Relaxed structures from a DFT study of these cases:
- MoCl5 adsorbed on α-cristobalite SiO2(101) with 4.9 OCH3 per nm²
- the reaction OMe* + MoCl5 → Cl* + MoCl4(OMe) on α-cristobalite SiO2(101) with 4.9 OCH3 per nm²
- the reaction MoCl5 → MoCl4* + Cl* (opening one of the surface's Si-O bonds) on α-cristobalite SiO2(101) with 4.9 OCH3 per nm²

They can include metastable forms and reference structures, such as a clean host or a free molecule. Learned potentials proposed many of the starting structures, and made any amorphous part.

A slab (C7ClH29O63Si32), relaxed in r2SCAN+rVV10 with the first 40 atoms held:
132
Lattice="12.8567 0 0 -2.0524 12.6918 0 0 0 30" pbc="T T F"
H 7.08 2.814 6
H 3.353 5.987 6
H -0.375 9.16 6
H 8.755 12.333 6
H 1.73 0.184 6.474
H 10.859 3.357 6.474
H 7.132 6.53 6.474
H 3.405 9.703 6.474
O 5.86 1.102 7.332
O 2.133 4.275 7.332
O 11.262 7.448 7.332
O 7.535 10.621 7.332
Si 6.589 2.542 7.355
Si 2.862 5.715 7.355
Si -0.866 8.888 7.355
Si 8.264 12.061 7.355
Si 2.254 0.295 7.843
O 9.267 0.518 7.774
Si 11.383 3.467 7.843
O 5.539 3.691 7.774
Si 7.656 6.64 7.843
O 1.812 6.864 7.774
Si 3.929 9.813 7.843
O 10.941 10.037 7.774
O 0 2.816 7.898
O 9.129 5.989 7.898
O 5.402 9.162 7.898
O 1.675 12.335 7.898
Si 5.232 0.017 8.345
O 2.383 1.84 8.29
Si 1.505 3.19 8.345
O 11.512 5.013 8.29
Si 10.634 6.363 8.345
O 7.785 8.186 8.29
Si 6.907 9.536 8.345
O 4.058 11.358 8.29
O 7.806 2.577 8.414
O 4.078 5.75 8.414
O 0.351 8.923 8.414
O 9.481 12.096 8.414
Si 9.105 1.719 8.842
Si 5.377 4.89 8.845
Si 1.649 8.064 8.845
Si 10.777 11.238 8.84
O 10.407 2.676 8.864
O 6.678 5.849 8.865
O 2.952 9.02 8.866
O -0.774 12.189 8.867
O 5.269 0.637 9.839
O 1.544 3.832 9.826
O 10.675 7.002 9.829
O 6.922 10.166 9.837
O 8.921 1.112 10.323
O 5.188 4.272 10.323
O 1.449 7.469 10.331
O 10.554 10.635 10.319
Si 4.74 0.376 11.342
O 0.246 2.126 11.3
Si 0.993 3.558 11.317
O 9.335 5.321 11.294
Si 10.121 6.727 11.318
Si 6.396 9.915 11.343
O 5.646 8.486 11.368
O 1.945 11.631 11.353
O -0.045 4.714 11.739
O 9.098 7.911 11.727
Si 9.557 1.299 11.798
O 3.697 1.531 11.762
Si 5.816 4.432 11.804
Si 2.072 7.61 11.814
O -0.188 10.109 11.813
Si -1.649 10.795 11.785
O 5.372 11.075 11.793
O 11.019 0.617 11.879
O 7.287 3.775 11.887
O 3.545 6.954 11.871
O 9.716 2.86 12.176
O 5.95 5.993 12.197
O -1.489 12.346 12.199
Si 12.532 1.003 12.306
Si 8.799 4.184 12.309
Si 5.056 7.331 12.321
O 2.2 9.164 12.254
Si 1.302 10.508 12.305
O 5.955 0.419 12.404
O 2.217 3.599 12.371
O 11.334 6.76 12.382
O 7.642 9.965 12.375
O 8.566 0.576 12.838
Si 3.508 2.745 12.82
O 4.833 3.677 12.839
Si -0.229 5.905 12.824
O 1.098 6.839 12.844
Si 8.933 9.103 12.797
O 10.244 10.044 12.847
Si 5.229 12.295 12.857
O -0.227 1.594 13.809
O 8.891 4.781 13.805
O 5.11 7.882 13.842
O 1.272 11.107 13.813
H 3.919 10.122 14.175
O 3.213 2.229 14.323
O -0.503 5.361 14.316
O 5.142 11.807 14.387
H 0.685 3.703 14.729
Cl 8.661 8.358 14.666
H -0.254 10.032 14.746
H 4.253 0.488 14.763
H 10.172 3.501 14.825
H 0.988 0.312 14.898
H 3.97 6.496 14.904
C 0.786 10.335 14.907
C 4.314 10.795 14.938
C 0.004 0.785 14.958
C 9.229 4.033 14.967
H 5.737 6.282 15.009
C 4.931 7.018 14.959
H 12.092 0.014 15.061
C 4.172 1.521 15.106
H 5.156 1.996 15.051
C 0.48 4.704 15.112
H 1.413 5.276 15.135
H 1.397 9.439 15.054
H 8.441 3.314 15.212
H 3.483 11.256 15.477
H 4.916 10.209 15.633
H -0.026 1.435 15.832
H 9.34 4.739 15.789
H 0.839 10.954 15.803
H 4.951 7.631 15.86
H 3.829 1.535 16.14
H 0.085 4.632 16.126

A molecule (CCl4H3MoO, net moment 1 μB), relaxed in r2SCAN+rVV10:
10
CCl4H3MoO
O 0.065 -0.69 -0.193
C 1.265 -0.879 -0.922
H 1.818 -1.693 -0.455
H 1.006 -1.133 -1.949
H 1.836 0.052 -0.885
Mo -0.951 0.524 0.656
Cl -2.661 -0.98 1.068
Cl -0.707 0.849 2.871
Cl 0.724 2.104 0.268
Cl -2.396 1.847 -0.458

A slab (C8H32O64Si32), relaxed in r2SCAN+rVV10 with the first 40 atoms held:
136
Lattice="12.8567 0 0 -2.0524 12.6918 0 0 0 30" pbc="T T F"
H 7.08 2.814 6
H 3.353 5.987 6
H -0.375 9.16 6
H 8.755 12.333 6
H 1.73 0.184 6.474
H 10.859 3.357 6.474
H 7.132 6.53 6.474
H 3.405 9.703 6.474
O 5.86 1.102 7.332
O 2.133 4.275 7.332
O 11.262 7.448 7.332
O 7.535 10.621 7.332
Si 6.589 2.542 7.355
Si 2.862 5.715 7.355
Si -0.866 8.888 7.355
Si 8.264 12.061 7.355
Si 2.254 0.295 7.843
O 9.267 0.518 7.774
Si 11.383 3.467 7.843
O 5.539 3.691 7.774
Si 7.656 6.64 7.843
O 1.812 6.864 7.774
Si 3.929 9.813 7.843
O 10.941 10.037 7.774
O 0 2.816 7.898
O 9.129 5.989 7.898
O 5.402 9.162 7.898
O 1.675 12.335 7.898
Si 5.232 0.017 8.345
O 2.383 1.84 8.29
Si 1.505 3.19 8.345
O 11.512 5.013 8.29
Si 10.634 6.363 8.345
O 7.785 8.186 8.29
Si 6.907 9.536 8.345
O 4.058 11.358 8.29
O 7.806 2.577 8.414
O 4.078 5.75 8.414
O 0.351 8.923 8.414
O 9.481 12.096 8.414
Si 9.105 1.719 8.841
Si 5.376 4.89 8.843
Si 1.65 8.065 8.847
Si 10.776 11.237 8.84
O 10.407 2.676 8.864
O 6.678 5.847 8.865
O 2.952 9.023 8.865
O -0.774 12.189 8.867
O 5.27 0.641 9.838
O 1.537 3.829 9.829
O 10.673 7.006 9.826
O 6.923 10.166 9.836
O 8.919 1.114 10.322
O 5.182 4.268 10.318
O 1.47 7.471 10.337
O 10.548 10.633 10.318
Si 4.736 0.377 11.338
O 0.245 2.122 11.309
Si 0.99 3.555 11.321
O 9.336 5.32 11.291
Si 10.109 6.738 11.313
O 5.621 8.486 11.345
Si 6.387 9.908 11.339
O 1.934 11.635 11.34
O -0.049 4.709 11.75
O 9.085 7.907 11.733
Si 9.551 1.295 11.798
O 3.696 1.535 11.76
Si 5.815 4.431 11.796
Si 2.076 7.62 11.829
O -0.197 10.107 11.814
Si -1.664 10.784 11.788
O 5.362 11.075 11.779
O 11.013 0.617 11.882
O 7.284 3.766 11.877
O 3.551 6.975 11.926
O 9.711 2.857 12.18
O 5.963 5.992 12.176
O -1.5 12.336 12.205
Si 12.528 0.995 12.31
Si 8.794 4.181 12.294
Si 5.077 7.333 12.335
O 2.191 9.176 12.265
Si 1.29 10.518 12.298
O 5.946 0.414 12.405
O 2.216 3.601 12.372
O 11.325 6.764 12.376
O 7.617 9.953 12.384
O 8.557 0.575 12.838
Si 3.509 2.748 12.819
O 4.834 3.682 12.837
Si -0.237 5.912 12.82
O 1.087 6.846 12.843
Si 8.906 9.095 12.822
O 10.236 10.027 12.846
Si 5.223 12.287 12.849
O -0.234 1.583 13.817
O 8.88 4.78 13.797
O 1.26 11.137 13.8
O 5.199 7.866 13.857
H 3.899 10.12 14.138
O 3.216 2.233 14.323
O -0.528 5.386 14.319
O 8.634 8.545 14.314
O 5.134 11.794 14.379
H 0.61 3.689 14.719
H 6.595 6.572 14.698
H 9.799 6.86 14.683
H -0.313 10.156 14.748
H 4.258 0.491 14.756
H 10.024 3.384 14.831
H 1.027 0.318 14.873
C 0.746 10.393 14.897
C 4.299 10.778 14.912
C 0.039 0.777 14.959
H 5.161 1.998 15.047
C 9.128 3.997 14.959
C 5.675 7.1 14.958
H 1.303 9.461 15.036
C 4.177 1.523 15.102
C 0.448 4.699 15.102
H 1.4 5.238 15.102
C 9.607 7.853 15.092
H 10.548 8.41 15.13
H 10.086 12.689 15.083
H 8.275 3.351 15.184
H 4.919 6.378 15.28
H 3.47 11.235 15.457
H 4.894 10.174 15.597
H 0.025 1.429 15.833
H 9.284 4.684 15.792
H 5.886 7.79 15.774
H 0.847 11.005 15.795
H 3.836 1.534 16.137
H 0.071 4.644 16.123
H 9.211 7.758 16.104

A slab (C8Cl5H32MoO64Si32, net moment 1 μB), relaxed in r2SCAN+rVV10 with the first 40 atoms held:
142
Lattice="12.8567 0 0 -2.0524 12.6918 0 0 0 30" pbc="T T F"
H 7.08 2.814 6
H 3.353 5.987 6
H -0.375 9.16 6
H 8.755 12.333 6
H 1.73 0.184 6.474
H 10.859 3.357 6.474
H 7.132 6.53 6.474
H 3.405 9.703 6.474
O 5.86 1.102 7.332
O 2.133 4.275 7.332
O 11.262 7.448 7.332
O 7.535 10.621 7.332
Si 6.589 2.542 7.355
Si 2.862 5.715 7.355
Si -0.866 8.888 7.355
Si 8.264 12.061 7.355
Si 2.254 0.294 7.843
O 9.266 0.518 7.774
Si 11.383 3.467 7.843
O 5.539 3.691 7.774
Si 7.656 6.64 7.843
O 1.812 6.864 7.774
Si 3.929 9.813 7.843
O 10.942 10.037 7.774
O 0 2.816 7.898
O 9.129 5.989 7.898
O 5.402 9.162 7.898
O 1.675 12.335 7.898
Si 5.232 0.017 8.345
O 2.383 1.84 8.29
Si 1.505 3.19 8.345
O 11.512 5.013 8.29
Si 10.634 6.363 8.345
O 7.785 8.186 8.29
Si 6.907 9.536 8.345
O 4.058 11.358 8.29
O 7.806 2.577 8.414
O 4.078 5.75 8.414
O 0.351 8.923 8.414
O 9.48 12.096 8.414
Si 9.109 1.724 8.843
Si 5.374 4.889 8.84
Si 1.651 8.064 8.848
Si 10.776 11.237 8.842
O 10.41 2.677 8.864
O 6.676 5.848 8.866
O 2.952 9.023 8.866
O -0.774 12.189 8.867
O 5.266 0.639 9.839
O 1.544 3.826 9.829
O 10.667 6.996 9.83
O 6.909 10.171 9.838
O 8.946 1.147 10.34
O 5.163 4.249 10.303
O 1.48 7.466 10.337
O 10.546 10.629 10.317
Si 4.711 0.355 11.327
O 0.293 2.11 11.336
Si 1.023 3.55 11.331
O 9.392 5.263 11.304
Si 10.125 6.699 11.321
Si 6.411 9.889 11.347
O 1.932 11.607 11.317
O 5.644 8.472 11.368
O 9.081 7.854 11.746
Si 9.583 1.313 11.818
O 3.675 1.508 11.758
O 7.297 3.749 11.798
Si 5.828 4.408 11.767
O -0.023 4.697 11.763
Si 2.093 7.612 11.828
O -0.197 10.081 11.805
Si -1.661 10.766 11.788
O 5.365 11.028 11.837
O 11.046 0.646 11.905
O 3.569 6.968 11.923
O 5.985 5.969 12.134
O -1.485 12.314 12.208
Si 12.569 0.988 12.34
O 9.698 2.85 12.288
Si 8.769 4.176 12.332
Si 5.101 7.299 12.331
O 2.201 9.169 12.262
Si 1.284 10.504 12.296
O 5.938 0.39 12.384
O 2.264 3.613 12.365
O 11.352 6.759 12.369
O 7.653 9.95 12.371
O 8.581 0.518 12.803
Si 3.541 2.724 12.814
O 4.853 3.674 12.823
Si -0.215 5.908 12.822
O 1.113 6.836 12.847
Si 8.928 9.051 12.814
O 10.237 10.008 12.841
Si 5.221 12.304 12.807
H 3.975 10.186 13.657
O 8.664 4.805 13.805
O 1.267 11.144 13.782
O -0.173 1.545 13.853
O 5.244 7.78 13.871
O 3.324 2.109 14.289
O -0.519 5.389 14.317
O 8.688 8.423 14.28
O 5.053 11.814 14.411
C 4.322 10.565 14.614
H 0.705 3.748 14.683
H 6.647 6.552 14.791
H -0.378 10.319 14.759
H 1.365 0.606 14.879
Cl 6.97 2.164 14.916
H 9.989 3.613 14.89
C 5.621 6.9 14.932
C 0.698 10.467 14.898
C 0.289 0.769 14.96
C 9.372 4.507 15.006
H 4.951 6.037 14.986
H 10.577 12.498 15.01
C 0.407 4.694 15.14
H 1.17 9.491 15.051
H 5.003 9.849 15.062
H 7.403 9.8 15.17
H 3.233 3.94 15.299
H 1.293 5.309 15.326
H 10.011 5.353 15.256
H 3.479 10.769 15.266
C 8.312 9.234 15.389
C 3.437 2.881 15.479
Cl 9.743 0.409 15.622
H 9.108 9.937 15.651
H 8.645 4.336 15.801
H 0.863 11.085 15.78
H 0.066 1.329 15.868
H 4.442 2.777 15.893
H 5.55 7.462 15.865
H -0.086 4.488 16.091
Mo 7.528 0.376 16.24
H 2.713 2.502 16.202
H 8.125 8.579 16.239
Cl 5.274 0.116 16.74
Cl 5.882 11.062 17.331
Cl 7.906 1.672 18.054

A slab (C8H32O64Si32), relaxed in r2SCAN+rVV10 with the first 40 atoms held:
136
Lattice="12.8567 0 0 -2.0524 12.6918 0 0 0 30" pbc="T T F"
H 7.08 2.814 6
H 3.353 5.987 6
H -0.375 9.16 6
H 8.755 12.333 6
H 1.73 0.184 6.474
H 10.859 3.357 6.474
H 7.132 6.53 6.474
H 3.405 9.703 6.474
O 5.86 1.102 7.332
O 2.133 4.275 7.332
O 11.262 7.448 7.332
O 7.535 10.621 7.332
Si 6.589 2.542 7.355
Si 2.862 5.715 7.355
Si -0.866 8.888 7.355
Si 8.264 12.061 7.355
Si 2.254 0.294 7.843
O 9.266 0.518 7.774
Si 11.383 3.467 7.843
O 5.539 3.691 7.774
Si 7.656 6.64 7.843
O 1.812 6.864 7.774
Si 3.929 9.813 7.843
O 10.942 10.037 7.774
O 0 2.816 7.898
O 9.129 5.989 7.898
O 5.402 9.162 7.898
O 1.675 12.335 7.898
Si 5.232 0.017 8.345
O 2.383 1.84 8.29
Si 1.505 3.19 8.345
O 11.512 5.013 8.29
Si 10.634 6.363 8.345
O 7.785 8.186 8.29
Si 6.907 9.536 8.345
O 4.058 11.358 8.29
O 7.806 2.577 8.414
O 4.078 5.75 8.414
O 0.351 8.923 8.414
O 9.48 12.096 8.414
Si 9.105 1.719 8.842
Si 5.376 4.89 8.843
Si 1.65 8.065 8.847
Si 10.775 11.238 8.841
O 10.407 2.676 8.864
O 6.678 5.847 8.865
O 2.952 9.022 8.866
O -0.774 12.189 8.867
O 5.27 0.64 9.838
O 1.539 3.831 9.828
O 10.673 7.004 9.828
O 6.923 10.167 9.836
O 8.918 1.111 10.322
O 5.182 4.269 10.319
O 1.468 7.472 10.337
O 10.547 10.635 10.319
Si 4.735 0.38 11.338
O 0.241 2.126 11.307
Si 0.988 3.558 11.319
O 9.329 5.327 11.298
Si 10.108 6.741 11.315
O 5.615 8.492 11.345
Si 6.385 9.913 11.338
O 1.93 11.64 11.345
O -0.049 4.715 11.744
O 9.088 7.916 11.731
Si 9.551 1.297 11.797
O 3.697 1.542 11.757
Si 5.813 4.435 11.797
Si 2.074 7.623 11.828
O -0.2 10.108 11.815
Si -1.666 10.787 11.789
O 5.362 11.082 11.777
O 11.012 0.618 11.884
O 7.281 3.768 11.881
O 3.548 6.975 11.926
O 9.711 2.86 12.172
O 5.961 5.997 12.175
O -1.499 12.34 12.203
Si 12.527 0.999 12.308
Si 8.791 4.182 12.297
Si 5.074 7.338 12.333
O 2.19 9.179 12.262
Si 1.287 10.52 12.3
O 5.944 0.418 12.407
O 2.212 3.602 12.373
O 11.323 6.764 12.38
O 7.614 9.956 12.384
O 8.556 0.58 12.838
Si 3.507 2.752 12.818
O 4.829 3.69 12.838
Si -0.237 5.913 12.819
O 1.084 6.851 12.843
Si 8.904 9.099 12.823
O 10.232 10.034 12.848
Si 5.222 12.292 12.849
O -0.231 1.591 13.813
O 8.879 4.766 13.806
O 1.255 11.134 13.804
O 5.197 7.873 13.853
H 3.905 10.12 14.143
O 3.218 2.233 14.322
O -0.521 5.38 14.317
O 8.632 8.545 14.313
O 5.136 11.797 14.378
H 0.648 3.704 14.715
H 6.559 6.582 14.748
H 9.787 6.86 14.71
H -0.325 10.157 14.745
H 4.252 0.489 14.765
H 0.995 0.313 14.894
H 10.109 3.465 14.859
C 9.135 3.951 14.947
C 0.735 10.385 14.896
C 4.294 10.788 14.914
C 0.011 0.786 14.961
H 5.169 1.993 15.026
C 5.608 7.075 14.958
H 1.285 9.447 15.027
H 12.1 0.015 15.074
C 4.182 1.527 15.099
H 8.359 3.19 15.07
C 0.464 4.708 15.102
H 1.405 5.266 15.111
C 9.612 7.866 15.095
H 10.558 8.415 15.102
H 4.852 6.321 15.196
H 3.457 11.252 15.441
H 4.881 10.195 15.615
H -0.011 1.439 15.834
H 9.138 4.602 15.821
H 5.736 7.737 15.814
H 0.841 10.988 15.798
H 3.854 1.554 16.138
H 0.082 4.64 16.12
H 9.232 7.805 16.116

A slab (C8Cl5H32MoO64Si32, net moment 1 μB), relaxed in r2SCAN+rVV10 with the first 40 atoms held:
142
Lattice="12.8567 0 0 -2.0524 12.6918 0 0 0 30" pbc="T T F"
H 7.08 2.814 6
H 3.353 5.987 6
H -0.375 9.16 6
H 8.755 12.333 6
H 1.73 0.184 6.474
H 10.859 3.357 6.474
H 7.132 6.53 6.474
H 3.405 9.703 6.474
O 5.86 1.102 7.332
O 2.133 4.275 7.332
O 11.262 7.448 7.332
O 7.535 10.621 7.332
Si 6.589 2.542 7.355
Si 2.862 5.715 7.355
Si -0.866 8.888 7.355
Si 8.264 12.061 7.355
Si 2.254 0.294 7.843
O 9.266 0.518 7.774
Si 11.383 3.467 7.843
O 5.539 3.691 7.774
Si 7.656 6.64 7.843
O 1.812 6.864 7.774
Si 3.929 9.813 7.843
O 10.942 10.037 7.774
O 0 2.816 7.898
O 9.129 5.989 7.898
O 5.402 9.162 7.898
O 1.675 12.335 7.898
Si 5.232 0.017 8.345
O 2.383 1.84 8.29
Si 1.505 3.19 8.345
O 11.512 5.013 8.29
Si 10.634 6.363 8.345
O 7.785 8.186 8.29
Si 6.907 9.536 8.345
O 4.058 11.358 8.29
O 7.806 2.577 8.414
O 4.078 5.75 8.414
O 0.351 8.923 8.414
O 9.48 12.096 8.414
Si 9.108 1.723 8.837
Si 5.376 4.89 8.848
Si 1.648 8.064 8.848
Si 10.775 11.237 8.841
O 10.409 2.678 8.865
O 6.678 5.846 8.864
O 2.951 9.021 8.864
O -0.774 12.189 8.867
O 1.526 3.828 9.831
O 10.677 7.011 9.82
O 6.94 10.159 9.838
O 5.269 0.613 9.853
O 8.928 1.126 10.321
O 5.182 4.284 10.331
O 1.453 7.472 10.336
O 10.539 10.639 10.318
Si 4.701 0.368 11.346
O 0.238 2.132 11.331
Si 0.983 3.566 11.328
O 9.3 5.343 11.27
Si 10.081 6.755 11.294
O 5.578 8.496 11.323
Si 6.378 9.896 11.327
O 1.898 11.634 11.376
O 3.683 1.556 11.726
O 9.064 7.944 11.672
O 5.36 11.092 11.724
Si 9.552 1.335 11.796
Si 5.791 4.461 11.82
O -0.063 4.718 11.757
Si 2.048 7.628 11.833
O -0.228 10.1 11.837
Si -1.689 10.787 11.795
O 11.004 0.651 11.916
O 7.258 3.794 11.914
O 3.517 6.967 11.927
O 9.687 2.892 12.186
O 5.93 6.022 12.204
O -1.517 12.338 12.214
Si 12.527 1.006 12.337
Si 8.772 4.223 12.305
Si 5.034 7.362 12.336
O 2.17 9.18 12.264
Si 1.256 10.511 12.336
O 5.907 0.393 12.435
O 2.212 3.613 12.376
O 11.289 6.78 12.367
O 7.571 9.932 12.412
O 8.527 0.6 12.803
Si 3.506 2.74 12.811
Si -0.274 5.93 12.812
O 1.05 6.862 12.846
Si 8.883 9.082 12.813
O 10.189 10.046 12.844
Si 5.215 12.303 12.766
O 4.797 3.717 12.855
O -0.225 1.578 13.848
O 8.891 4.849 13.788
O 5.14 7.942 13.84
O 1.203 11.106 13.843
O 3.287 2.06 14.256
O -0.582 5.417 14.315
O 8.645 8.463 14.277
O 5.183 11.682 14.303
H -0.673 10.542 14.554
H 0.506 3.697 14.705
H 9.909 6.911 14.823
C 0.381 10.513 14.842
H 1.246 0.585 14.919
H 4.865 6.159 14.898
C 0.175 0.794 14.972
H 8.323 3.254 15.018
H 10.067 3.626 14.983
C 9.063 4.057 14.964
H 6.472 6.919 15.05
C 5.4 7.112 14.968
H 0.668 9.471 15.024
H 10.42 12.548 15.023
C 0.378 4.711 15.09
H 1.344 5.226 15.084
C 9.654 7.927 15.126
H 10.556 8.545 15.101
C 3.381 2.705 15.516
H 4.169 3.462 15.518
H 2.428 3.171 15.777
H 8.935 4.712 15.826
H 0.511 11.082 15.762
Cl 9.585 0.484 15.867
Cl 6.42 1.316 15.891
H -0.04 1.374 15.871
H 5.067 7.646 15.857
Mo 5.61 12.021 16.046
H 0.008 4.661 16.116
H 9.259 7.922 16.142
Cl 3.38 10.442 16.156
H 3.627 1.952 16.262
Cl 6.787 10.053 16.379
H 2.81 8.608 17.489
C 3.457 9.464 17.654
H 4.493 9.165 17.792
Cl 5.213 12.122 18.324
H 3.111 10.079 18.477

A slab (C8H32O64Si32), relaxed in r2SCAN+rVV10 with the first 40 atoms held:
136
Lattice="12.8567 0 0 -2.0524 12.6918 0 0 0 30" pbc="T T F"
H 7.08 2.814 6
H 3.353 5.987 6
H -0.375 9.16 6
H 8.755 12.333 6
H 1.73 0.184 6.474
H 10.859 3.357 6.474
H 7.132 6.53 6.474
H 3.405 9.703 6.474
O 5.86 1.102 7.332
O 2.133 4.275 7.332
O 11.262 7.448 7.332
O 7.535 10.621 7.332
Si 6.589 2.542 7.355
Si 2.862 5.715 7.355
Si -0.866 8.888 7.355
Si 8.264 12.061 7.355
Si 2.254 0.294 7.843
O 9.266 0.518 7.774
Si 11.383 3.467 7.843
O 5.539 3.691 7.774
Si 7.656 6.64 7.843
O 1.812 6.864 7.774
Si 3.929 9.813 7.843
O 10.942 10.037 7.774
O 0 2.816 7.898
O 9.129 5.989 7.898
O 5.402 9.162 7.898
O 1.675 12.335 7.898
Si 5.232 0.017 8.345
O 2.383 1.84 8.29
Si 1.505 3.19 8.345
O 11.512 5.013 8.29
Si 10.634 6.363 8.345
O 7.785 8.186 8.29
Si 6.907 9.536 8.345
O 4.058 11.358 8.29
O 7.806 2.577 8.414
O 4.078 5.75 8.414
O 0.351 8.923 8.414
O 9.48 12.096 8.414
Si 5.372 4.891 8.839
Si 1.651 8.065 8.844
Si 10.778 11.238 8.845
Si 9.105 1.719 8.852
O 10.407 2.676 8.864
O 6.68 5.843 8.867
O 2.953 9.022 8.865
O -0.775 12.192 8.866
O 5.266 0.661 9.825
O 1.548 3.828 9.829
O 6.944 10.188 9.821
O 10.656 6.957 9.851
O 8.93 1.139 10.349
O 5.126 4.289 10.313
O 1.472 7.47 10.333
O 10.581 10.635 10.329
Si 4.712 0.413 11.317
O 0.207 2.177 11.33
Si 0.995 3.587 11.323
O 5.666 8.503 11.331
Si 6.404 9.938 11.318
O 1.905 11.678 11.328
Si 10.14 6.737 11.364
O 9.394 5.316 11.481
O 3.666 1.577 11.709
O -0.012 4.777 11.73
O 9.118 7.925 11.747
O 5.355 11.092 11.723
Si 9.523 1.305 11.847
O 7.252 3.771 11.757
Si 5.793 4.455 11.771
Si 2.11 7.656 11.808
Si -1.652 10.82 11.81
O 10.997 0.652 11.948
O 3.58 6.998 11.895
O -0.186 10.147 11.893
O 5.971 6.009 12.164
O 2.229 9.214 12.207
O -1.501 12.383 12.188
Si 12.522 1.035 12.331
O 9.648 2.856 12.282
Si 5.101 7.361 12.313
Si 1.326 10.549 12.316
O 5.935 0.474 12.368
O 2.215 3.617 12.386
Si 8.696 4.162 12.371
O 11.378 6.82 12.404
O 7.638 10.008 12.355
Si 3.521 2.758 12.799
O 4.821 3.723 12.837
Si -0.177 5.963 12.82
Si 8.915 9.124 12.805
Si 5.164 12.276 12.802
O 8.528 0.532 12.857
O 1.143 6.898 12.853
O 10.22 10.087 12.861
O -0.187 1.61 13.84
O 5.222 7.909 13.833
O 1.392 11.147 13.822
O 8.408 4.611 13.895
O 3.339 2.105 14.269
O -0.419 5.408 14.318
O 8.651 8.482 14.266
O 4.906 11.619 14.256
H 9.774 5.984 14.65
H 0.75 3.746 14.741
H 1.079 0.333 14.876
H 10.186 4.277 14.927
C 9.367 4.996 14.873
H 6.295 6.503 14.92
C 5.338 7.033 14.947
H 0.158 9.855 14.899
C 0.087 0.783 14.965
H 1.531 5.323 15.04
H 4.526 6.297 14.964
C 1.143 10.33 14.959
H 3.287 12.679 15.014
C 0.588 4.768 15.091
H 1.909 9.554 15.053
H 7.112 9.64 15.054
H 10.141 12.684 15.068
C 8.092 9.242 15.332
C 4.279 12.33 15.316
H 4.831 3.016 15.395
C 3.794 2.681 15.481
H 6.938 0.494 15.628
H 8.753 10.069 15.611
H 3.17 3.532 15.772
H 8.855 5.034 15.836
H 1.173 10.969 15.842
H 0.057 1.414 15.854
H 5.282 7.638 15.852
H 0.248 4.747 16.127
H 7.981 8.579 16.19
H 4.177 11.646 16.159
H 3.728 1.919 16.259
